crystal & space group & system & theory & remark & result \\
\hline
orthorhombic TiVSi4 & #22 & (110) facet, 4.1 Å film & revPBE & - & D(E) averaged from about 0.2 eV below to about 0.2 eV above EF 0.699 states/eV per atom \\
Ga2PSb & P3m1 & - & r²SCAN & - & D(E) averaged from about 0.2 eV below to about 0.2 eV above EF 0.025 states/eV per atom \\
SnSb2S2Te2 & R-3m & - & LDA & - & D(E) averaged from about 0.2 eV below to about 0.2 eV above EF 0.143 states/eV per atom \\
hexagonal CrN & #187 & - & GGA-PBEsol & - & D(E) averaged from about 0.2 eV below to about 0.2 eV above EF 0.663 states/eV per atom; mean Fermi speed 3.472 10⁵ m/s \\
Nb3VN4 & P-6m2 & (11-20) surface, 7.3 Å film & GGA-PBE & - & D(E) averaged from about 0.2 eV below to about 0.2 eV above EF 0.573 states/eV per atom \\
Ni2Ge & Pnma & (001) surface, 10.9 Å film & GGA-PBE & - & D(E) averaged from about 0.2 eV below to about 0.2 eV above EF 0.518 states/eV per atom \\
VAuZn2 & P4/mmm & (110) surface, 7.7 Å film & GGA-PBE & - & D(E) averaged from about 0.2 eV below to about 0.2 eV above EF 0.536 states/eV per atom \\
Co4Pd3 & - & (100) film, about 10 Å thick ({211} on the underlying cubic axes), with Ni for the outermost Pd & LDA & - & D(E) averaged from about 0.2 eV below to about 0.2 eV above EF 1.196 states/eV per atom; degree of spin polarisation around EF -74.42 %; maximum local spin moment 1.746 μ_B \\
InB2P3 & Imm2 & - & PBEsol+D3(BJ) & - & D(E) averaged from about 0.2 eV below to about 0.2 eV above EF 0.057 states/eV per atom \\
tetragonal NaAlGe & #129 & - & GGA-PBEsol & - & D(E) averaged from about 0.2 eV below to about 0.2 eV above EF 0.146 states/eV per atom \\
tetragonal PdPb2 & #140 & (101) facet, 9.1 Å film & GGA-PBE & - & D(E) averaged from about 0.2 eV below to about 0.2 eV above EF 0.590 states/eV per atom \\
BaTaS3 & P63/mmc & (10-10) surface, 11.7 Å film & GGA-PBEsol & doubtful & D(E) averaged from about 0.2 eV below to about 0.2 eV above EF 0.297 states/eV per atom \\
Heusler MnNi2Sb & #225 & - & GGA-PBEsol & - & D(E) averaged from about 0.2 eV below to about 0.2 eV above EF 0.551 states/eV per atom; mean Fermi speed 4.528 10⁵ m/s; degree of spin polarisation around EF -10.12 %; maximum local spin moment 3.478 μ_B \\
PtTe & R-3m & (10-11) surface, 10.1 Å film & PW91 & - & D(E) averaged from about 0.2 eV below to about 0.2 eV above EF 0.575 states/eV per atom \\
Cu2Al3 & P-3m1 & (10-10) surface, 14.4 Å film & PBE+D3(BJ) & doubtful: the k-mesh, or the interpolation on it, may be too coarse & D(E) averaged from about 0.2 eV below to about 0.2 eV above EF 0.331 states/eV per atom \\
C40 NbSi2 & - & (0001) facet, 8.8 Å film & GGA-PBE & - & D(E) averaged from about 0.2 eV below to about 0.2 eV above EF 0.793 states/eV per atom \\
TaAs & - & (100) film, about 9 Å thick, with Si for the outermost As & SCAN & - & D(E) averaged from about 0.2 eV below to about 0.2 eV above EF 0.621 states/eV per atom \\
tetragonal TiNbRu2 & #123 & (110) facet, 8.6 Å film & revPBE & doubtful & D(E) averaged from about 0.2 eV below to about 0.2 eV above EF 0.771 states/eV per atom \\
tetragonal RbAu4In2 & #140 & (101) facet, 6.0 Å film & r²SCAN+SOC & - & D(E) averaged from about 0.2 eV below to about 0.2 eV above EF 0.343 states/eV per atom \\
Pt2Mo-type VNi2 & Immm & (001) surface, 7.5 Å film & GGA-PBE & - & D(E) averaged from about 0.2 eV below to about 0.2 eV above EF 1.417 states/eV per atom \\
WGeSi & I4mm & (100) surface, 9.8 Å film & optB88-vdW & - & D(E) averaged from about 0.2 eV below to about 0.2 eV above EF 0.552 states/eV per atom \\
tetragonal Mn2CdSi & #123 & - & LDA & - & D(E) averaged from about 0.2 eV below to about 0.2 eV above EF 0.648 states/eV per atom; mean Fermi speed 3.484 10⁵ m/s; degree of spin polarisation around EF -41.12 %; maximum local spin moment 2.099 μ_B \\
AlWRu & P3m1 & (11-20) surface, 5.7 Å film & r²SCAN & - & D(E) averaged from about 0.2 eV below to about 0.2 eV above EF 0.740 states/eV per atom \\
2H-Ag & - & (0001) facet, 14.4 Å film & SCC-DFTB (tight binding) & - & D(E) averaged from about 0.2 eV below to about 0.2 eV above EF 0.360 states/eV per atom \\
orthorhombic ZrTiSi4 & #38 & (010) facet, 5.4 Å film & RPBE & - & D(E) averaged from about 0.2 eV below to about 0.2 eV above EF 0.751 states/eV per atom \\
orthorhombic FeCoAs2 & #31 & (100) facet, 8.5 Å film & GGA-PBE & doubtful & D(E) averaged from about 0.2 eV below to about 0.2 eV above EF 1.030 states/eV per atom \\
Pd3In & - & (100)-oriented slab, about 8 Å thick ({110} on the underlying tetragonal axes) & GGA-PBEsol & - & D(E) averaged from about 0.2 eV below to about 0.2 eV above EF 0.574 states/eV per atom \\
rhombohedral Ba2SrPt3Sb3 & #155 & (10-10) facet, 4.5 Å film & optB88-vdW & doubtful & D(E) averaged from about 0.2 eV below to about 0.2 eV above EF 0.224 states/eV per atom \\
AuSn2Sb2 & Aea2 & (100) surface, 13.1 Å film & GGA-PBEsol & - & D(E) averaged from about 0.2 eV below to about 0.2 eV above EF 0.357 states/eV per atom \\
tetragonal Ge2Si & #139 & nanosheet, 3 layers & rev-vdW-DF2 & doubtful & D(E) averaged from about 0.2 eV below to about 0.2 eV above EF 0.393 states/eV per atom \\
rhombohedral HfTa & #166 & (11-20) facet, 10.6 Å film & GGA-PBE & - & D(E) averaged from about 0.2 eV below to about 0.2 eV above EF 1.369 states/eV per atom \\
WGe2 & I4/mmm & - & LDA (VWN) & - & D(E) averaged from about 0.2 eV below to about 0.2 eV above EF 0.316 states/eV per atom; mean Fermi speed 4.617 10⁵ m/s \\